Sn4S2SeTe (C2/m), +0.5% biaxial strain in the (100) plane
functional: GGA-PBE
energy relative to the unstrained cell: 0.307 meV/atom
mean in-plane stress, positive in tension: 0.353 GPa

CdI2, sheet
functional: GGA-PBE
mean in-plane Young's modulus of the sheet: 21.20 N/m